First-principles data

With HSE, we obtain for C on S's site next to a vacancy of W in 2H-WS2 (space group P63/mmc) (2H polytype, at the measured lattice, charge -2, C1 symmetry, local vibrational mode: the 3rd highest of 4) a mode frequency (harmonic) of 544 1/cm.
Calculations on the band of the symmetric C-H stretch of CH3 bonded to N (6 modes per cell) at the reacting site after the step O-H* + Mo(NMe2)4 → O-Mo(NMe2)3* + HNMe2 on OH-terminated α-cristobalite SiO2(101) with 4.9 single Si-OH groups per nm² (1.6 nm² per periodic cell) with GGA-PBEsol (remark: such values missed their lab check in r2SCAN+rVV10; the product may have lower forms) yield an intensity-weighted average harmonic wavenumber of 2891 1/cm.
With GGA-PBEsol, we obtain for the band of the umbrella of CH3 bonded to Si (3 modes per cell) at the reacting site after the step SiMe3Cl → SiMe3* + Cl* on clean alpha-Al2O3 (0001) (1.4 nm² per periodic cell) (remark: such values missed their lab check in r2SCAN+rVV10; other bonds also changed, which the equation doesn't show; the product may have lower forms) an intensity-weighted average harmonic wavenumber of 1203 1/cm.
With PBEsol at r2SCAN's lattice, we obtain for a complex of a substitutional P impurity at the N site and the N vacancy (P_N–V_N) in wurtzite GaN (charge +1, C1 symmetry, local vibrational mode: the 3rd highest of 3, mainly a stretch of Ga-P, in a phonon gap) (remark: its lab check passed, but had no case like this) a mode frequency (harmonic) of 435 1/cm.
Calculations on a complex of a substitutional Sc impurity at the Zr site and a substitutional Si impurity at the Zr site (Sc_Zr–Si_Zr) in m-ZrO2 (charge -1, C1 symmetry, local vibrational mode: the highest of 3) with HSE06 at r2SCAN's lattice (remark: its lab check passed, but had no case like this) yield a mode frequency (harmonic) of 916 1/cm.
With GGA-PBEsol, we obtain for the band of the bend of CH bonded to two C (mixed with the bend of CH bonded to two C and Ru; bend of CH bonded to two C and Cu; one mode per cell) at the reacting site after the step RuCp2 → Ru(C5H5)* + C5H5* on uncovered (111) face of copper (0.9 nm² per periodic cell) (remark: such values missed their lab check in r2SCAN+rVV10; the product may have lower forms) a harmonic normal-mode frequency of 833 1/cm.
With rev-vdW-DF2, we obtain for the band of the rock of CH3 bonded to N (mixed with the antisymmetric N-C stretch of CH3 bonded to N; the 3rd highest in wavenumber of 4 such; 2 modes per cell) at the reacting site after the step SiMe3(NMe2) → SiMe3* + NMe2* on Mo(110) with 0.5 ML O in threefold hollows, (2×1) (1.1 nm² per periodic cell) (remark: such values missed their lab check in r2SCAN+rVV10; the product may have lower forms) an intensity-weighted average harmonic wavenumber of 1068 1/cm.
With r2SCAN+rVV10, we obtain for the band of the Ge-B stretch of BH2 bonded to two Ge (the lower in wavenumber of 2 such; one mode per cell) at the reacting site after the step BH3(g) + H* → BH2* + H2(g) (at a surface Ge atom next to Ge) on H:Si(001)-2×1 (2.4 nm² per periodic cell) (remark: the product may have lower forms) a harmonic normal-mode frequency of 351 1/cm and a harmonic wavenumber with deuterium substituted for hydrogen of 327 1/cm.
Calculations on a loss peak (mostly the bend of OH bonded to two Hf) in the infrared difference spectrum (after less before, reacting groups only, field normal to the surface, 20 cm-1 line width) of the step O-H* + O-HfCl3* → (O)2HfCl2* + HCl (earlier: HfCl4 binds at O-H and loses Cl as HCl) on amorphous HfO2 surface with 6.7 OH groups per nm² (1.2 nm² per periodic cell) with r2SCAN+rVV10 (remark: such values missed their lab check in r2SCAN+rVV10; one small patch, and a learned potential made the glass; the product may have lower forms) yield a harmonic normal-mode frequency of 1320 1/cm.
Calculations on Zn on Sn's site next to interstitial H in rutile SnO2 (space group P42/mnm) (charge -1, C1 symmetry, local vibrational mode: the highest of 2, mainly a stretch of O-H) with PBEsol at r2SCAN's lattice (remark: rough, as the stretch pulls hard on its neighbours) yield a mode frequency (harmonic) of 3165 1/cm.
With rev-vdW-DF2, we obtain for the band of the Si-N stretch of NH2 bonded to Si (mixed with the motion of the slab's own bonds; 4 modes per cell) at the reacting site before the step N-H* + HfCl4 → N-HfCl3* + HCl on β-Si3N4(0001) with 6.0 NH2 and 6.0 NH per nm² (1.5 nm² cell) (remark: such values missed their lab check in r2SCAN+rVV10) an intensity-weighted average harmonic wavenumber of 811 1/cm.
Calculations on Be on Ga's site next to Fe on Ga's site in β-Ga2O3 (space group C2/m) (charge 0, at a 6-fold site of Ga and a 4-fold site of Ga, C1 symmetry, local vibrational mode: the highest of 2) with PBEsol at r2SCAN's lattice (remark: its lab check passed, but had no case like this) yield a mode frequency (harmonic) of 891 1/cm.
Calculations on Al on Y's site next to interstitial O in cubic Y2O3 (space group Ia-3) (charge -2, C1 symmetry, local vibrational mode: the highest of 5, shared by the defect's O and Al) with r²SCAN (remark: its lab check passed, but had no case like this) yield a mode frequency (harmonic) of 787 1/cm and a ¹⁸O-labelled mode wavenumber in the harmonic approximation (label replacing the ¹⁶O of the defect) of 757 1/cm.
With rev-vdW-DF2, we obtain for the band of the rock of CH3 bonded to N (the 2nd highest in wavenumber of 4 such; 2 modes per cell) at the reacting site after the step SiMe3(NMe2) → SiMe3* + NMe2* on bare hexagonal-structure La2O3(0001) slab (1.2 nm² per periodic cell) (remark: such values missed their lab check in r2SCAN+rVV10; the product may have lower forms) an intensity-weighted average harmonic wavenumber of 1104 1/cm.
With GGA-PBEsol, we obtain for the band of the twist of CH2 bonded to C and Ir (mixed with the rock of CH3 bonded to C; one mode per cell) at the reacting site after the step ZnEt* → Zn* + Et* (earlier: ZnEt2 dissociates at its bond to Et) on bare Ir(111) (1.0 nm² cell) (remark: such values missed their lab check in r2SCAN+rVV10; the product may have lower forms) a harmonic normal-mode frequency of 856 1/cm.
Calculations on a complex of the O vacancy and a H interstitial defect (V_O–H_i) in wurtzite BeO (charge -1, Cs symmetry, local vibrational mode: the highest of 3) with r²SCAN yield a mode frequency (harmonic) of 2381 1/cm and a harmonic frequency with the defect's H replaced by D of 1711 1/cm.
With HSE06 at r2SCAN's lattice, we obtain for Cu on Zn's site next to Si on Zn's site in wurtzite ZnO (space group P63mc) (charge +2, C1 symmetry, local vibrational mode: the highest of 4, mainly a stretch of O-Si) (remark: its lab check passed, but had no case like this) a mode frequency (harmonic) of 890 1/cm.
With r2SCAN+rVV10, we obtain for a gain peak (mostly the umbrella of CH3 bonded to Ru and Si) in the infrared difference spectrum (after less before, reacting groups only, field normal to the surface, 20 cm-1 line width) of the step SiHMe3 → SiMe3* + H* on uncovered (0001) face of ruthenium (1.0 nm² per periodic cell) (remark: such values missed their lab check in r2SCAN+rVV10; the product may have lower forms) a harmonic normal-mode frequency of 1305 1/cm.
With RPBE at r2SCAN's lattice, we obtain for a complex of a substitutional N impurity at the C site and a N interstitial defect (N_C–N_i) in 4H-SiC (4H polytype, charge +1, Cs symmetry, local vibrational mode: the 2nd highest of 5) a mode frequency (harmonic) of 1054 1/cm.
With RPBE at r2SCAN's lattice, we obtain for a complex of a substitutional Be impurity at the Ga site and a substitutional S impurity at the As site (Be_Ga–S_As) in CuAu-I ordered In0.5Ga0.5As (space group P-4m2) (In and Ga in alternate (001) planes (the real alloy is mostly random), charge 0, Cs symmetry, local vibrational mode: the 3rd highest of 3) a harmonic wavenumber for a supercell of 64 lattice sites with single-k-point sampling of 394 1/cm.
Calculations on a complex of a substitutional Al impurity at the Hf site and a substitutional N impurity at the O site (Al_Hf–N_O) in ordered Hf0.5Zr0.5O2 (space group Pc) (polar orthorhombic phase, Hf and Zr in alternate (001) planes, charge +3, at a 3-fold site of O, C1 symmetry, local vibrational mode: the highest of 2) with HSE06 at r2SCAN's lattice (remark: its lab check passed, but had no case like this) yield a mode frequency (harmonic) of 1247 1/cm.
With PBEsol at r2SCAN's lattice, we obtain for a complex of a substitutional C impurity at the Si site and a H interstitial defect (C_Si–H_i) in zinc-blende Si0.5Ge0.5 (an ordered alloy, charge 0, C3v symmetry, local vibrational mode: the highest of 4, mainly a stretch of C-H) a harmonic wavenumber for a supercell of 64 lattice sites with single-k-point sampling of 2618 1/cm.
With rev-vdW-DF2, we obtain for the band of the bend of OH bonded to Ga and In (the 2nd highest in wavenumber of 4 such; one mode per cell) at the reacting site before the step O-SiH2(NEt2)* + H2O → O-SiH2(OH)* + HNEt2 (earlier: SiH2(NEt2)2 binds at O-H and loses NEt2 as HNEt2) on amorphous InGaZnO4 with 6.9 OH per nm² (1.2 nm² cell) (remark: such values missed their lab check in r2SCAN+rVV10; one small patch, and a learned potential made the glass) a harmonic normal-mode frequency of 1026 1/cm.
Calculations on the band of the Hf-O stretch of OH bonded to Ge and Hf (mixed with the antisymmetric Hf-Cl stretch of Cl bonded to Hf; one mode per cell) at the reacting site after the step O-H* + HfCl4 → O-HfCl3* + HCl on Ge(100)-(2×1), with one OH and one H on each dimer, and every OH on the same side of the row (1.3 nm² cell) with r2SCAN+rVV10 (remark: the product may have lower forms) yield a harmonic normal-mode frequency of 373 1/cm and a harmonic wavenumber with deuterium substituted for hydrogen of 366 1/cm.
With GGA-PBEsol, we obtain for N on S's site next to Re on Mo's site in 2H-MoS2 (space group P63/mmc) (2H polytype, at the measured lattice, charge 0, Cs symmetry, local vibrational mode: the 3rd highest of 4) a mode frequency (harmonic) of 541 1/cm.
Calculations on a complex of a substitutional B impurity at the Mg site and a substitutional Ga impurity at the Mg site (B_Mg–Ga_Mg) in MgO (space group Fm-3m) (charge 0, Cs symmetry, local vibrational mode: the 3rd highest of 3, mainly a stretch of Ga-B) with r²SCAN (remark: its lab check passed, but had no case like this; may lie within the host's longitudinal optical band) yield a mode frequency (harmonic) of 717 1/cm and a harmonic local-mode frequency with boron-10 substituted for the defect's boron-11 atom of 724 1/cm.
Calculations on the band of the symmetric Si-C stretch of CH3 bonded to Si (one mode per cell) at the reacting site after the step SiMe3(NMe2) → SiMe3* + NMe2* on InP(110) (bare) (1.5 nm² per periodic cell) with rev-vdW-DF2 (remark: the product may have lower forms) yield a harmonic normal-mode frequency of 609 1/cm.